First-principles data

Ga4N (space group Pm-3m), on the lattice of Ni4N by WC => calculated band gap 0.00 eV